Simulation summary

GeBiSb3Te7 (space group P3m1, #156), -4.5% biaxial strain in the (11-20) plane
functional: rev-vdW-DF2
a-axis length: 4.214 angstrom
cell parameter along the c axis: 22.69 angstrom
calculated density: 7.078 g/cm^3
mean nearest-neighbour distance: 2.953 angstrom
shortest center-to-vertex distance in the Bi coordination polyhedron: 3.004 angstrom
longest Bi–X distance (X = first-shell neighbor): 3.241 angstrom

ReMoO6 (space group P4/mmm, #123), -2% biaxial strain in the (001) plane
functional: DFT-PBEsol
density of states within about 0.2 eV of the Fermi energy: 0.145 states/eV per atom

AgAlSSe (space group Cc)
functional: PET-OMat-S (machine-learned potential)
incompressibility: 57 GPa

Pb3F5I (space group Cmc21, #36), +2.4% shear strain between [010] and [100]
functional: HSE06@PBE
calculated bandgap energy: 3.88 eV

Mo2Co (space group Fm-3m)
functional: WC
remark: not the ground state
volume: 15.3 A^3/atom

Hf2NbCN2 (space group Imm2, #44)
functional: DFT-PBEsol
ΔE_f: -1.50 eV atom⁻¹

Y2Sc2GaN5 (space group R3m, #160)
functional: DFT-PBE
calculated bandgap energy: 0.44 eV

Ta2GaAl (space group Pmmm, #47), -1.5% biaxial strain in the (001) plane
functional: SevenNet-0 (machine-learned potential)
remark: doubtful: it relaxed to a cell whose proportions differ from the given one's by over 8%
volume: 16.5 A^3/atom